First-principles data

Ba₄CaNb₃O₁₂ (No. 229) was studied in r²SCAN, where its 5d-projected local density of states at the Fermi level per eV per barium atom equals 0.052, its 3d-projected local density of states at the Fermi level per eV per calcium atom equals 0.12, its 4d-projected local density of states at the Fermi level per eV per niobium atom equals 1.21 and its 2p-projected local density of states at the Fermi level per eV per oxygen atom equals 0.071.
Within r2SCAN+rVV10 shifted to the HSE06 gap, C₄H₃N₃O (No. 33) is found to have a refractive index n_a at 589 nm of 2.16, a refractive index n_b at 589 nm of 1.78 and a refractive index n_c at 589 nm of 1.60.
AgMnRhCl6 (P-31c) was studied in HSE, where its theoretical band gap equals 2.8 eV.
Within r²SCAN, Y₂ScCuAl₃Ge₂ (No. 38) is found to have an occupation n_4d per Y atom of 2.3, an occupied Y 4d band center relative to the Fermi level of -2.61 eV, an occupation n_3d per Sc atom of 1.9, an occupied Sc 3d band center relative to the Fermi level of -2.05 eV, an occupation n_3d per Cu atom of 9.7 and an occupied Cu 3d band center relative to the Fermi level of -3.98 eV.
Within r²SCAN, Cu4Zn8In (I4/mmm) is found to have an electronic density of states at the Fermi level N(E_F) of 0.28 per eV per atom.
Within r²SCAN, K2SnCl4·H2O (Pnma) is found to have an O–H nearest-neighbor distance of 0.97 angstrom, a H–Cl nearest-neighbor distance of 2.33 angstrom, a Sn–Cl nearest-neighbor distance of 2.58 angstrom and a K–O nearest-neighbor distance of 2.80 angstrom.
Within r2SCAN+rVV10, Tl2SnTeS5 (Cmc21) is found to have a theoretical band gap of 0.2 eV.
V₅Cr₄Ni (No. 123) was studied in r2SCAN + spin-orbit coupling, where its magnetocrystalline anisotropy constant equals -0.28 MJ/m³, its magnetocrystalline energy equals -0.024 meV per magnetic atom and its spin contribution to the magnetization equals 0.06 T.
Within r²SCAN, Sc₃Pd₂Ga₇ (No. 65) is found to have a 400–700 nm absorption cross section per volume of a sphere in water in the small-particle limit of 16 μm²/μm³ and a 700–1350 nm absorption cross section per volume of a sphere in water in the small-particle limit of 4.7 μm²/μm³.
Within r²SCAN, KGeH₂F₈ (No. 2) is found to have an electron effective mass of 19.00 m_0.
L12 FePd3 (Pm-3m) was studied in r²SCAN, where its 3d-projected local density of states at the Fermi level per eV per iron atom equals 0.33 and its 4d-projected local density of states at the Fermi level per eV per palladium atom equals 0.39.
Within r²SCAN, Ca2PdAs2 (C2/m) is found to have a volume of 22 Å^3/atom.
TlAsO₃ (No. 148) was studied in r2SCAN+rVV10 shifted to the HSE06 gap, where its refractive index extrapolated to infinite wavelength equals 2.09, its optical permittivity ε_opt equals 4.35, its RI at 589 nm equals 2.17, its Δn (long-wavelength limit) equals 0.014, its birefringence at a wavelength of 589 nm equals 0.017 and its Abbe coefficient equals 18.
Within r²SCAN, PdNb₃S₆ (No. 182) is found to have a net magnetization of 0.0 μ_B/atom.
Pd₃Ag₂As₂ (No. 12) was studied in r²SCAN, where its ε″ (interband, 0.5 eV) equals 68, its ε″ (interband, 0.75 eV) equals 48, its ε″ (interband, 1 eV) equals 34, its ε″ (interband, 1.25 eV) equals 27, its ε″ (interband, 1.5 eV) equals 23 and its ε″ (interband, 2 eV) equals 14.
LiTlS (P4/nmm) was studied in HSE, where its theoretical band gap equals 1.5 eV.
SnC5ONH4SCl (P-1) was studied in r2SCAN+rVV10 shifted to the HSE06 gap, where its refractive index n for 589 nm light polarised at 41° to the c axis equals 1.86, its refractive index at 589 nm in a direction 28° from the a axis equals 2.19 and its index of refraction at 49° to the b-axis for a wavelength of 589 nm equals 2.26.
Ba₃CeHf₂O₉ (No. 164) was studied in r²SCAN, where its hull distance equals 20 meV atom⁻¹, its crystal binding energy relative to isolated atoms equals 6.78 eV per atom, its mass density equals 7.51 g/cm3 and its heat of formation with spin-orbit effects included equals -3.558 eV per atom.
Ca₃MgZn₄ (No. 123) was studied in r²SCAN, where its 3d-projected local density of states at the Fermi level per eV per calcium atom equals 0.60 and its 3d-projected local density of states at the Fermi level per eV per zinc atom equals 0.005.
CaCu(CO₃)₂ (No. 2) was studied in r2SCAN+U, where its volume equals 11 Å^3/atom.
Within r2SCAN+U+rVV10, iron(III) bromide (No. 1) is found to have a separation of the two highest valence bands in the VBM spin channel of 0.03 eV.
MgPtAu (No. 8) was studied in r²SCAN, where its volume equals 16 Å^3/atom.
PbHfF₆ (No. 67) was studied in r²SCAN, where its electron density-of-states effective mass equals 5.1 m_0, its effective density of states in the conduction band at room temperature equals 2.9e+20 cm⁻³, its energy separation between the two lowest conduction bands equals 0.49 eV, its m_h* equals 1.0 m_0, its hole DOS effective mass equals 1.7 m_0 and its effective DOS N_v (T = 300 K) equals 5.7e+19 cm⁻³.
Within r²SCAN, ZrRu₄Al₃ (No. 123) is found to have a lightness (L*) of 66, an a* value of 2, a b* coordinate in CIELAB colour space of -10 and a C* (CIELAB color) of 10.